We ran PET-MAD-S 1.6 (machine-learned potential) on Al7P4Sb2As in P1 and found that its average volume per atom is 23 A^3/atom.
When BeZnSi$_{2}$As$_{4}$ in C2 is calculated with r²SCAN, the average volume per atom is 20 A^3/atom.